First-principles data

When Y2Pb2O7 (Fd-3m) is calculated with r2SCAN, the mean Bader basin volume (Pb) is 14.1 Å³, the mean Bader basin volume (Y) is 12.8 Å³ and the mean Bader basin volume (O) is 14.0 Å³.

We ran r²SCAN+U on Ni3Na3AsO8 (P-1) and found that its mean Bader basin volume (Na) is 7.9 Å³, its mean Bader basin volume (Ni) is 8.3 Å³, its mean Bader basin volume (As) is 6.0 Å³ and its mean Bader basin volume (O) is 13.1 Å³.

We ran r²SCAN+U+rVV10 on PdMn2CsBr8 (P-1) and found that its mean Bader basin volume (Cs) is 37.2 Å³, its mean Bader basin volume (Mn) is 14.9 Å³, its mean Bader basin volume (Pd) is 15.5 Å³ and its mean Bader basin volume (Br) is 34.6 Å³.

When Sn2LaCa3 (Pmc21) is calculated with r2SCAN, the mean Bader basin volume (Ca) is 17.1 Å³, the mean Bader basin volume (La) is 30.2 Å³ and the mean Bader basin volume (Sn) is 57.4 Å³.

When HfS (I41md) is calculated with r2SCAN, the mean Bader basin volume (Hf) is 14.8 Å³ and the mean Bader basin volume (S) is 19.4 Å³.

When Mn2Sb3 (R-3c) is calculated with r2SCAN, the mean Bader basin volume (Mn) is 13.5 Å³ and the mean Bader basin volume (Sb) is 30.0 Å³.

We ran r2SCAN on Ga2ZnCoLa (P4/mmm) and found that its mean Bader basin volume (La) is 23.6 Å³, its mean Bader basin volume (Co) is 14.5 Å³, its mean Bader basin volume (Zn) is 17.8 Å³ and its mean Bader basin volume (Ga) is 20.0 Å³.

When TaCr2LaBa2O8 (P4/mmm) is calculated with r²SCAN+U, the mean Bader basin volume (Ba) is 21.6 Å³, the mean Bader basin volume (La) is 17.4 Å³, the mean Bader basin volume (Cr) is 10.7 Å³, the mean Bader basin volume (Ta) is 8.9 Å³ and the mean Bader basin volume (O) is 12.6 Å³.

When ZnNi2ScY (Imm2) is calculated with r2SCAN, the mean Bader basin volume (Y) is 15.4 Å³, the mean Bader basin volume (Sc) is 12.2 Å³, the mean Bader basin volume (Ni) is 19.4 Å³ and the mean Bader basin volume (Zn) is 18.5 Å³.

When Al9Au2Y3 (Immm) is calculated with r2SCAN, the mean Bader basin volume (Y) is 16.3 Å³, the mean Bader basin volume (Au) is 32.7 Å³ and the mean Bader basin volume (Al) is 17.0 Å³.

When AmH6S4O16 (P-1) is calculated with r²SCAN+rVV10, the mean Bader basin volume (Am) is 22.3 Å³, the mean Bader basin volume (H) is 1.4 Å³, the mean Bader basin volume (S) is 3.6 Å³ and the mean Bader basin volume (O) is 16.8 Å³.

When Pd12CrV3 (P4/mmm) is calculated with r2SCAN, the mean Bader basin volume (V) is 10.1 Å³, the mean Bader basin volume (Cr) is 10.9 Å³ and the mean Bader basin volume (Pd) is 16.1 Å³.

When Cu4ScY2Ge4 (Immm) is calculated with r2SCAN, the mean Bader basin volume (Y) is 14.7 Å³, the mean Bader basin volume (Sc) is 12.1 Å³, the mean Bader basin volume (Cu) is 14.3 Å³ and the mean Bader basin volume (Ge) is 21.8 Å³.

We ran r2SCAN on Pr2(HPO3)3·H2O (P21/c) and found that its mean Bader basin volume (Pr) is 17.1 Å³, its mean Bader basin volume (H) is 6.2 Å³, its mean Bader basin volume (P) is 3.7 Å³ and its mean Bader basin volume (O) is 16.5 Å³.

We ran r²SCAN+rVV10 on C22H24CdCl2N8O2S2 (P-1) and found that its mean Bader basin volume (Cl) is 32.3 Å³.

When NpRb2Br4F2 (C2/m) is calculated with r²SCAN+U, the mean Bader basin volume (Rb) is 29.7 Å³, the mean Bader basin volume (Np) is 18.6 Å³, the mean Bader basin volume (Br) is 40.7 Å³ and the mean Bader basin volume (F) is 19.1 Å³.

We ran r2SCAN on HfAg2F8 (P-3m1) and found that its mean Bader basin volume (Ag) is 17.8 Å³, its mean Bader basin volume (Hf) is 9.8 Å³ and its mean Bader basin volume (F) is 14.9 Å³.

We ran r²SCAN+U on Sr2Fe2O5 (Fmmm) and found that its mean Bader basin volume (Sr) is 15.9 Å³, its mean Bader basin volume (Fe) is 9.2 Å³ and its mean Bader basin volume (O) is 14.6 Å³.

When Y4GeSi3 (Pmm2) is calculated with r2SCAN, the mean Bader basin volume (Y) is 16.8 Å³, the mean Bader basin volume (Ge) is 27.6 Å³ and the mean Bader basin volume (Si) is 27.0 Å³.

We ran r²SCAN+U on CaMn4O8 (R-3m) and found that its mean Bader basin volume (Ca) is 13.3 Å³, its mean Bader basin volume (Mn) is 7.5 Å³ and its mean Bader basin volume (O) is 14.6 Å³.

When V2O3 (P21/c) is calculated with r²SCAN+U, the mean Bader basin volume (V) is 8.7 Å³ and the mean Bader basin volume (O) is 12.8 Å³.

We ran r2SCAN on Ir2Co3 (C2/m) and found that its mean Bader basin volume (Co) is 10.1 Å³ and its mean Bader basin volume (Ir) is 16.2 Å³.

We ran r2SCAN on CuBaF5 (Imma) and found that its mean Bader basin volume (Ba) is 24.5 Å³, its mean Bader basin volume (Cu) is 7.0 Å³ and its mean Bader basin volume (F) is 14.5 Å³.

We ran r2SCAN on La21Fe8C12Sb7 (Fm-3m) and found that its mean Bader basin volume (La) is 25.7 Å³, its mean Bader basin volume (Fe) is 13.7 Å³, its mean Bader basin volume (C) is 15.1 Å³ and its mean Bader basin volume (Sb) is 42.6 Å³.